Calculated properties

Al₄As₃B₄N₄P (P-6m2)
functional: PBE+D3(BJ)
remark: doubtful
shear modulus (Hill average): 48.40 GPa
Young's modulus (Hill average): 120.9 GPa
elastic constant C11: 417.2 GPa
elastic constant C12: 151.6 GPa
elastic constant C13: 1.63 GPa
elastic constant C33: 32.51 GPa

Cd₆Se₅Te (R3), substitutional Hg on the Cd site (HgCd) (site 3 of 4), sublattice concentration 1/12
functional: HSE06@PBE
theoretical widest gap near the Fermi level: 1.304 eV
theoretical gap between filled and empty levels: 1.304 eV

ordered In₀.₅Al₀.₅P(010) slab (Cm), 8.0 Å thick layer
functional: GGA-PBEsol
electron affinity: 3.8 eV

rock-salt cesium chloride(001) slab (Fm-3m), 3.5 Å thick layer
functional: PW91
remark: doubtful: it includes the strain energy of another functional's geometry
surface energy: 0.1 J/m²

AlGaP2O8 (C2)
functional: MACE-MPA-0 (machine-learned potential)
elastic Debye temperature: 410.9 K

Ni4SiGeO8 (F-43m)
functional: GGA-PBEsol
volume: 10 Å³ per atom

GeSi2N4 (Pm)
functional: GGA-PBE
lattice constant a: 7.785 Å
lattice constant b: 2.984 Å
lattice constant c: 7.814 Å

MoS₂Te₂W (Cm)
functional: HSE06@PBE
theoretical smallest direct gap: 1.499 eV

PtNiGeSi (Pm), Zn substituting for Pt (next to 2 Ge, 2 Ni, 2 Pt and 4 Si), 1 in 8
functional: r²SCAN
remark: doubtful: it includes the strain energy of another functional's geometry
substitution energy: 2.2 eV

Mg₅ZnO₆ (magnesium zinc oxide) (P2/m), neutral Mg vacancy (VMg) (site 2 of 3), supercell size: 24 atoms
functional: GGA-PBE
mean outward shift of the defect site's first shell of neighbours: 0.111 Å
largest shift of a host atom: 0.122 Å

NbTi3Si2Ge2 (Pmmm)
functional: GGA-PBEsol
lattice constant a: 3.606 Å
lattice constant b: 4.483 Å
lattice constant c: 7.515 Å

C40 tungsten disilicide(0001) slab, 6.6 Å thick layer
functional: GGA-PBE
theoretical band gap: 0.0 eV
experiment: WSi2 (hexagonal, P6222): band gap 0.4 eV (film, from temperature dependence of resistivity, resistivity versus temperature)